Calculated properties

compound & functional & remark & log10 of the rate constant for desorption in s⁻¹ at 200 °C & log10 of the rate constant for desorption in s⁻¹ at 300 °C & log10 of the rate constant for desorption in s⁻¹ at 400 °C \\
\hline
CH₃CHNCH₃* on Al-terminated Ni₂Al₃(101̄1) & detailed balance with unit sticking on RPBE//rev-vdW-DF2 & the same calculation in rev-vdW-DF2 missed its lab check on binding energies & 4.5 & 6.9 & 8.5 \\